Computed values

| Compound | Space group | Functional | Remark | Result |
|---|---|---|---|---|
| Tl2BaCdF6 | P21/c | r2SCAN | - | n(Tl 6s) per atom summed over filled states 1.9; centroid of the occupied Tl 6s PDOS (E_VBM = 0) -2.10 eV; n(Tl 6p) per atom summed over filled states 0.5; centroid of the occupied Tl 6p PDOS (E_VBM = 0) -2.36 eV; n(Ba 5p) per atom summed over filled states 5.9; centroid of the occupied Ba 5p PDOS (E_VBM = 0) -9.86 eV |
| NiCu2Au2 | C2/m, monoclinic | r2SCAN | - | plasma frequency ωp 6.28 eV; square root of the mean-square Fermi velocity 6.92 ×10⁵ m/s; electrical resistivity times electron MFP 8.89 ×10⁻¹⁶ Ω m²; smallest intraband plasma frequency 6.18 eV; highest plasma frequency ωp in any direction 6.35 eV; resistivity–mean free path product along the best axis 8.46 ×10⁻¹⁶ Ω m² |
| Sc6C2NSe3 | C2/m, monoclinic | r2SCAN | - | wavelength of the dip in R(λ) 400 nm; minimum reflectance of the dip 30 % |
| AgIrS2 | P6_3/mmc, hexagonal | r2SCAN | - | density-of-states mass of conduction electrons 1.2 m0; effective conduction band density of states (300 K) 3.2e+19 cm⁻³; energy separation to the next conduction band 1.07 eV; mh* 0.79 m0; valence band DOS mass 3.3 m0; hole effective density of states (Nv) at 300 K 1.5e+20 cm⁻³ |
| Li2MgUTe4 | P2/m | r²SCAN+rVV10 | - | first-neighbor distance r(Li–Te) 2.98 angstrom; first-neighbor distance r(Mg–Te) 2.98 angstrom; first-neighbor distance r(U–Te) 3.02 angstrom |
| C12H16NiO2S8 | P-1, triclinic | r²SCAN+rVV10 | - | CBM effective mass 4.70 m0 |
| Ni2CuBi4 | Cmcm, orthorhombic | r²SCAN+rVV10 | - | absorptive part ε2 of the interband dielectric function averaged from 800 to 2500 nm 32 |
| Tl3La2NdTe6 | C2/m, monoclinic | r²SCAN+rVV10 | - | density-of-states mass of conduction electrons 2.0 m0; effective conduction band density of states (300 K) 7.3e+19 cm⁻³; energy separation to the next conduction band 0.11 eV; mh* 0.27 m0; valence band DOS mass 0.26 m0; hole effective density of states (Nv) at 300 K 3.4e+18 cm⁻³ |
| UHBr2 | R3m | r²SCAN+rVV10 shifted to the HSE06 gap | - | computed energy difference ΔE (absorption onset minus band gap) 0.03 eV; photon energy at which the direct absorption coefficient reaches 10 μm⁻¹ 2.46 eV; direct absorption coefficient at 589 nm 0.00 per μm; ideal solar cell efficiency for a 0.5 μm thick absorber with direct absorption only 17.2 % |
| MgAg2Zn3 | C2/m | r2SCAN | - | ε″ (interband, 0.5 eV) 61; ε″ (interband, 0.75 eV) 49; ε″ (interband, 1 eV) 33; ε″ (interband, 1.25 eV) 29; ε″ (interband, 1.5 eV) 24; ε″ (interband, 2 eV) 18 |
| samarium orthotantalate | P2/c, monoclinic | r²SCAN shifted to the HSE06 gap | 4f levels left out | photon energy at which the direct absorption coefficient reaches 1 μm⁻¹ 6.05 eV; computed energy difference ΔE (absorption onset minus band gap) 0.42 eV; photon energy at which the direct absorption coefficient reaches 10 μm⁻¹ 6.29 eV; direct absorption coefficient at 589 nm 0.00 per μm; ideal solar cell efficiency for a 0.5 μm thick absorber with direct absorption only 0.0 % |
| W2MoTe4Se2 | P3m1, trigonal | r²SCAN shifted to the HSE06 gap + SOC | - | n∞ 3.72; ε∞ 13.8; real part of the complex refractive index at 589 nm 4.24; Δn(λ → ∞) 0.828; optical anisotropy Δn (589 nm) 0.986; photon energy at which the direct absorption coefficient reaches 1 μm⁻¹ 1.21 eV |